DFT results

When a surface Pt atom (bonded to 9 Pt, and to C of the adsorbate; 0.1 Å above the adsorbate-free surface's top heavy atom; one of 5 alike) beside the adsorbed product of the step Co(C5H5)(CO)* → Co(C5H5)* + CO* (earlier: CoCp(CO)2 dissociates at its bond to CO) on clean Pt(111) surface (areal coverage of 0.94 per square nanometer) is calculated with r2SCAN ΔSCF on r2SCAN+rVV10 geometries (remark: its lab check passed, but had no case like this; the program warned about the relaxation's electronic state; the product may have lower forms), the core-level Pt 4f7/2 binding energy (from the Fermi level, calibrated to one measured line) is 71.22 eV, the core-level Pt 4f7/2 binding-energy shift (relative to the substrate's own line) is 0.16 eV, the initial-state part of the Pt 4f7/2 shift (relative to the substrate's own line) is -0.18 eV and the final-state (screening) part of the Pt 4f7/2 shift (relative to the substrate's own line) is 0.34 eV.